DFT-PBEsol predicts that HfMn4As2(100) surface (P42/mnm) (3.5 Å thick) (remark: doubtful) has a magnetic moment of 0.38 μ_B/atom.